DFT results

| Compound | Symmetry | System | Method | Remark | Result | measured |
|---|---|---|---|---|---|---|
| CsRbMg2As2 | P4mm | - | PET-OMAD-S (machine-learned potential) | - | elastic modulus C44 10.40 GPa; Poisson's ratio (Voigt–Reuss–Hill average) 0.226; speed of sound (longitudinal, polycrystalline) 3.275 km/s; S-wave velocity of the polycrystalline material 1.948 km/s; θ_D^el 208.7 K | - |
| BaSr2S3 | Immm | - | HSEsol | - | computed band-gap energy 3.1 eV | - |
| Hg2Zn4TeSSe4 | C2 | - | DFT-HSE06 | - | highest Gamma-point phonon wavenumber of the calculated cell 283.9 1/cm; energy of mixing ΔE_mix (reference states: HgZn2SSe2 and HgZn2TeSe2, both in space group Imm2) 1.500 meV atom⁻¹ | - |
| Y2Sc2AlN5 | R3m | - | DFT-PBEsol | - | lowest zone-center optical phonon frequency (negative if imaginary) 103.4 1/cm | - |
| FrAg3S2 | P-3m1 | - | r2SCAN+SOC | - | average electron effective mass 0.49 m_e | - |
| Sr2HfPtO6 | C2/m | +1.5% isotropic strain within the (001) plane | DFT-r2SCAN | - | lowest zone-center optical phonon frequency (negative if imaginary) 45.06 1/cm; mean clamped-ion dielectric constant 5.131; static refractive index n(0) averaged over directions 2.265 | - |
| Ag3ScIn2Te6 | C2 | - | DFT-HSE06 | - | average electron effective mass 0.27 m_e | - |
| NbRuPtPd | Pmmm | - | PET-MAD-S 1.6 (machine-learned potential) | - | lowest zone-center optical phonon frequency (negative if imaginary) 93.78 1/cm | - |
| Ni3Zn3Si | R-3m | - | r2SCAN+rVV10 | - | V/N 12 Å³/atom | - |
| Ca2InGaN2 | P4mm | at p = 3 GPa | vdW-DF3-opt1 | - | average DOS within approximately ±0.2 eV of the Fermi level 0.139 states/eV per atom | - |
| TiSiO4 | Cmmm | - | r2SCAN+rVV10 | - | reciprocal of the direction-averaged inverse hole effective mass 1.714 m_e | - |
| Sc2InN3 | I4/mmm | +1.5% isotropic strain within the (001) plane | PBEsol on HSE06 bands with spin–orbit coupling | doubtful | directionally averaged electron mobility at 300 K 210.8 cm2/V·s; electron mobility μ_n (avg. in strained plane, T = 300 K) 315.8 cm2/V·s; electron mobility perpendicular to the strained plane at 300 K 0.962 cm2/V·s; Tr(μ_h)/3 at T = 300 K 123.8 cm2/V·s; mean μ_p within the strained plane at T = 300 K 174.7 cm2/V·s; component of the hole mobility tensor normal to the strained plane at 300 K 21.95 cm2/V·s | - |
| CsCdCl3 | P6_3/mmc | using the FrCdCl3 cell parameters | DFT-r2SCAN | - | lowest zone-center optical phonon frequency (negative if imaginary) 20.91 1/cm; mean clamped-ion dielectric constant 2.769; static refractive index n(0) averaged over directions 1.664; optical birefringence (extraordinary minus ordinary) 0.059 | - |
| MoN2 | P-6m2 | +0.75% isotropic strain within the (0001) plane | DFT-PBEsol | - | energy relative to the unstrained structure 2.065 meV atom⁻¹; half-trace of the in-plane stress tensor (compression negative) 4.827 GPa | - |
| SrMn2Sb2 | P-3m1 | - | DFT-r2SCAN | not the ground state; doubtful: it relaxed to a cell whose proportions differ from the given one's by over 8% | heat of formation -0.6 eV/atom | - |
| Cu2ZnSiS4 | Pc | -2% axial strain in the [100] direction | DFT-PBEsol | - | computed band-gap energy 1.7 eV | unstrained Cu2ZnSiS4 (wurtz-stannite, Pmn21): band gap 3.1 eV (indirect, E parallel to c, extrapolated to 0 K) |